First-principles data

r²SCAN+rVV10 run on PdRuSbTe3 (space group Pca21), (010) surface finished: surface energy γ = 0.79 J m⁻²
r²SCAN+U run on Fe3V2O8(AsO4) (space group Cmcm), (010) surface finished: surface energy γ = 0.68 J m⁻²
DFT-r2SCAN run on B2 FeRh (space group Pm-3m, no. 221), (210) surface finished: surface energy γ = 2.38 J m⁻²
DFT-r2SCAN run on Zr3Ge4SbTe (space group Amm2, no. 38), (001) surface finished: surface energy γ = 0.08 J m⁻²
DFT-r2SCAN run on Rh2O3 (space group Pbcn), (102) surface finished: surface energy γ = 1.88 J m⁻²
DFT-r2SCAN run on copper beryllium gallium selenide (CuBe2GaSe4) (space group I-4, no. 82), (110) surface finished: surface energy γ = 0.88 J m⁻²
DFT-r2SCAN run on cobalt nickel germanide (CoNi5Ge3) (space group P6_3/mcm, no. 193), (10-10) surface finished: surface energy γ = 1.47 J m⁻²
r²SCAN+rVV10 run on LiSnP (space group P63mc), (0001) surface (remark: may be polar) finished: surface energy γ = 0.60 J m⁻²
r²SCAN+rVV10 run on 1T-MoS2, (01-11) surface (remark: perhaps lowered by a distortion) finished: surface energy γ = 0.30 J m⁻²
r²SCAN+rVV10 run on thallium platinum sulfide (TlPt2S3) (space group P-3m1, no. 164), (0001) surface finished: surface energy γ = 0.24 J m⁻²
DFT-r2SCAN run on SrLaAlGeO6 (space group P4_2/mmc, no. 131), (110) surface (remark: may be polar) finished: surface energy γ = 1.65 J m⁻²
DFT-r2SCAN run on thallium ruthenium oxide (Tl2Ru2O7) (space group Fd-3m, no. 227), (111) surface finished: surface energy γ = 1.01 J m⁻²
DFT-PBEsol run on Zr3Ta8C7 (space group P-3m1), (0001) surface finished: surface energy γ = 3.08 J m⁻²
r²SCAN+rVV10 run on tantalum iridium aluminum antimonide (Ta3Ir4Al2Sb3) (space group Fmm2, no. 42), (100) surface finished: surface energy γ = 2.23 J m⁻²
DFT-r2SCAN run on intermetallic Sc5MgCu4 (space group P4/m, no. 83), (100) surface finished: surface energy γ = 1.48 J m⁻²
r²SCAN+rVV10 run on calcium tin telluride (Ca6Sn13Te20) (space group P4/mmm, no. 123), (001) surface finished: surface energy γ = 0.31 J m⁻²
DFT-r2SCAN run on intermetallic Sr2MgPt2 (space group Immm, no. 71), (112) surface finished: surface energy γ = 0.75 J m⁻²
DFT-r2SCAN run on strontium calcium tin telluride (SrCa2SnTe4) (space group Cm, no. 8), (010) surface finished: surface energy γ = 0.41 J m⁻²
r²SCAN+rVV10 run on In4SbAs3 (space group Pmn2_1, no. 31), (010) surface finished: surface energy γ = 0.55 J m⁻²
DFT-r2SCAN run on Li2HgGaAlS5 (space group C2, no. 5), (001) surface finished: surface energy γ = 0.47 J m⁻²
DFT-r2SCAN run on intermetallic Co12Pt17 (space group I-43m, no. 217), (100) surface finished: surface energy γ = 1.87 J m⁻²
DFT-r2SCAN run on intermetallic CaRh3Ga2 (space group P6/mmm, no. 191), (11-21) surface finished: surface energy γ = 1.51 J m⁻²
DFT-r2SCAN run on ScTaRe3Al (space group P63mc), (0001) surface finished: surface energy γ = 2.44 J m⁻²
DFT-r2SCAN run on intermetallic Fe7Co2 (space group P-3m1, no. 164), (12-33) surface finished: surface energy γ = 2.78 J m⁻²